Simulation summary

Mg₂AgBi (No. 123) by r2SCAN -> interband ε2 (3 eV) 8.0, interband ε2 (5 eV) 2.8
VFe₂Pt₈ (No. 12) by r2SCAN -> nearest neighbours (Fe–Pt) 2.65 Å, nearest neighbours (Pt–Pt) 2.69 Å, nearest neighbours (V–Pt) 2.72 Å
PrScO3 (Pnma) by r²SCAN shifted to the HSE06 gap (remark: 4f levels left out) -> onset of direct absorption at 1 per μm 6.15 eV, calculated onset above band gap 0.06 eV, onset of direct absorption at 10 per μm 6.48 eV, direct absorption at 589 nm 0.00 per μm, efficiency of an ideal solar cell 0.5 μm thick by direct absorption 0.0 %
La₂IrPdSi₄ (No. 38) by r2SCAN -> interband ε2 (0.5 eV) 47, interband ε2 (0.75 eV) 32, interband ε2 (1 eV) 23, interband ε2 (1.25 eV) 19, interband ε2 (1.5 eV) 15, interband ε2 (2 eV) 15
V₆Cr₅Al (No. 71) by r2SCAN -> nearest neighbours (V–Cr) 2.50 Å, nearest neighbours (V–Al) 2.61 Å
GaAlN2 (P3m1) by GW (G0W0 from r²SCAN) -> calculated least direct gap 4.70 eV, quasiparticle weight at valence top 0.79, quasiparticle weight at conduction bottom 0.83, calculated band gap with spin-orbit coupling 4.69 eV, calculated least direct gap with spin-orbit coupling 4.69 eV
Mn₂IrTe₆ (No. 162) by r²SCAN+rVV10 -> states at the Fermi level per eV per atom of its element (Mn 3d) 0.11, states at the Fermi level per eV per atom of its element (Ir 5d) 0.17, states at the Fermi level per eV per atom of its element (Te 5s) 0.005, states at the Fermi level per eV per atom of its element (Te 5p) 0.32
SrNi₂P₂ (No. 139) by r2SCAN -> states at the Fermi level per eV per atom of its element (Sr 4d) 0.37, states at the Fermi level per eV per atom of its element (Ni 3d) 0.68, states at the Fermi level per eV per atom of its element (P 3p) 0.49
TiRh₂Pd (No. 123) by r2SCAN (remark: metallic, and in good metals electrons carry most of the heat) -> electronic thermal conductivity by Wiedemann Franz at 300 K 53 W/(m K), bulk over shear modulus 1.90, longitudinal sound speed 6.15 km/s, transverse sound speed 3.42 km/s, mean sound speed 3.81 km/s, Debye temperature 469 K, minimum lattice thermal conductivity 1.2 W/(m K)
Tl₂ReBr₄Cl₂ (No. 12) by r²SCAN+rVV10 -> field gradient Vzz (Tl) 2.55 ×10²¹ V/m², field gradient's asymmetry (Tl) 0.84, field gradient Vzz (Re) -10.3 ×10²¹ V/m², field gradient's asymmetry (Re) 0.06, quadrupole coupling size (Re) 485 MHz, highest NQR line (Re) 145 MHz
Sc₂ZrO (No. 65) by r2SCAN -> quadrupole coupling size (O) 2.52 MHz, highest NQR line (O) 0.719 MHz
SrCuGaAl (No. 160) by r2SCAN -> plasma frequency 4.78 eV, rms Fermi velocity 7.09 ×10⁵ m/s, resistivity times mean free path 16.3 ×10⁻¹⁶ Ω m², lowest plasma frequency 4.03 eV, highest plasma frequency 5.12 eV, resistivity times mean free path along best axis 15.4 ×10⁻¹⁶ Ω m²
Zr₈Te₂S (No. 12) by r2SCAN -> resistivity times mean free path along worst axis 37.2 ×10⁻¹⁶ Ω m²
SrRh3Si7 (R-3c) by r2SCAN -> formation energy -0.6 eV/atom
SrZn4 (I4/mmm) by r2SCAN -> electrons per atom (filled shells, Zn 3d) 10, band centre from the Fermi level (filled shells, Zn 3d) -7.36 eV
GdSb₃O₉ (No. 11), Sb-121 Mossbauer data by r2SCAN -> mean isomer shift against InSb 8.37 mm/s